Calculated properties

compound; space group; functional; result
La₂YNi₄Ga₂; C2/m, monoclinic; DFT-r2SCAN; "ε′(633 nm) -1.7; imaginary part of the relative permittivity at 633 nm 21"
IrNb₃S₈; C2/c, monoclinic; r2SCAN+rVV10; "average net Bader charge per Ir atom 0.45 e; average net Bader charge per Nb atom 1.85 e; average net Bader charge per S atom -0.75 e"
KIrCl₄; C2/c, monoclinic; r2SCAN+rVV10; V/N 28.7 Å^3/atom
TiGa₆; P6₃/mmc, hexagonal; DFT-r2SCAN; formation energy from the elements -0.23 eV atom⁻¹
K6NiSi2O8; P-1; r2SCAN+U; total magnetic moment per atom 0.00 μB per atom
C₂₆H₂₀MnN₁₀O₄S₂; P1̄, triclinic; r2SCAN+rVV10; V/N 10.6 Å^3/atom
Li2AgAsI6; R3; r2SCAN+rVV10; "convex hull distance ΔE_hull 30 meV per atom; E_coh 2.47 eV atom⁻¹; density 5.08 g/cc; heat of formation with spin-orbit effects included -0.637 eV atom⁻¹"
C14H15N5O6; Pc; r2SCAN+rVV10; conduction-band effective mass 4.00 m_e
Sr₈Ge₃N₄; Cc, monoclinic; r2SCAN+rVV10; V/N 25.2 Å^3/atom
CsFe2AuBr8; C2/m; r2SCAN+U+rVV10; separation of the two highest valence bands in the VBM spin channel 0.14 eV
CrHfSe₄; C2/m, monoclinic; r2SCAN+rVV10; formation energy from the elements -1.05 eV atom⁻¹
Ni₂PdO₄; Cmmm, orthorhombic; r2SCAN+U; "average QTAIM atomic volume of Ni 8.9 Å^3; average QTAIM atomic volume of Pd 10.3 Å^3; average QTAIM atomic volume of O 11.6 Å^3"
Mg₆ZnGa₅; Cmmm, orthorhombic; DFT-r2SCAN; "ε′(633 nm) -13; imaginary part of the relative permittivity at 633 nm 13"
empressite (AgTe); -; r2SCAN+rVV10; energy spacing of the two uppermost valence bands 0.00 eV
MgPdAuIn; F-43m; DFT-r2SCAN; "interband ε2 at 3 eV 13; interband ε2 at 5 eV 4.6"
MoO2Br2; Pmm2; DFT-HSE06; calculated band gap Eg 1.47 eV
NbNi8; I4/mmm; DFT-r2SCAN; "volume scaling exponent of the magnetic moment 2.37; bulk modulus B 221 GPa"
K2OsNCl5; Pnma; DFT-r2SCAN; "ratio of bulk modulus to shear modulus 1.82; longitudinal sound velocity 2.79 km/s; shear wave velocity 1.57 km/s; average acoustic velocity 1.75 km/s; θ_Debye 178 K; minimum phonon thermal conductivity 0.39 W/(m·K)"
Rb₃ScO₃; C2/m, monoclinic; DFT-r2SCAN; "4p orbital population per Rb atom (occupied states) 6.0; band center ε_4p − E_VBM of occupied Rb states -10.15 eV; 3d orbital population per Sc atom (occupied states) 1.4; band center ε_3d − E_VBM of occupied Sc states -1.16 eV; 2p orbital population per O atom (occupied states) 5.2; band center ε_2p − E_VBM of occupied O states -0.77 eV"
CaAgScF6; P42nm; r2SCAN + SOC; "valence-band spin-splitting energy 5 meV; k-linear spin-splitting coefficient of the valence band 0.08 eV Å; conduction-electron spin splitting 0.00 meV"
MnVSe₄; C2/m, monoclinic; r2SCAN+rVV10; V/N 20.7 Å^3/atom
RbBaUSe₄; I4mm, tetragonal; r2SCAN+rVV10; "rubidium electric field gradient (Vzz) -0.95 ×10²¹ V/m²; EFG asymmetry parameter η at the Rb site 0.00; magnitude of e²qQ/h at the Rb site 3.06 MHz; highest Rb NQR frequency 1.53 MHz; barium electric field gradient (Vzz) -4.93 ×10²¹ V/m²; EFG asymmetry parameter η at the Ba site 0.00"
LaAg₂Sn; P6₃/mmc, hexagonal; DFT-r2SCAN; "La 5d PDOS at EF (states/eV/La atom) 1.52; La 4f PDOS at EF (states/eV/La atom) 0.12; Ag 4d PDOS at EF (states/eV/Ag atom) 0.086; Sn 5s PDOS at EF (states/eV/Sn atom) 0.024; Sn 5p PDOS at EF (states/eV/Sn atom) 0.85"
Ti2TaAl5; I4/mmm; DFT-r2SCAN; bulk modulus B 131 GPa